Computed values

| formula | symmetry | functional | magnetization M [μB per atom] |
|---|---|---|---|
| AuCdPb | F-43m | r2SCAN meta-GGA | 0.0 |
| orthorhombic lithium orthotitanate | Cmcm | r2SCAN+rVV10 | 0.0 |
| orthorhombic ZnSiAsP | Pmm2 | r2SCAN meta-GGA | 0.0 |
| hexagonal Ra₂Mo₃As₃ | P6̄m2 | r2SCAN+rVV10 | 0.0 |
| chalcopyrite BeSiAs₂ | I4̄2d | HSE06 hybrid DFT | 0.0 |
| Cs2CuScCl6 | Fm-3m | r2SCAN+rVV10 | 0.0 |
| CaBr2·H2O | Imm2 | r2SCAN+rVV10 | 0.0 |
| tetragonal Li₂PbBi₂ | I4mm | r2SCAN+rVV10 | 0.0 |
| trigonal TlGa(BO₃)₂ | P312 | r2SCAN meta-GGA | 0.0 |
| rhombohedral AgZnScS₃ | R3m | r2SCAN meta-GGA | 0.0 |
| tetragonal BaZnPo₂ | I4/mcm | r2SCAN+rVV10 | 0.0 |
| tetragonal ZnSi₅P₄ | I4/m | r2SCAN meta-GGA | 0.0 |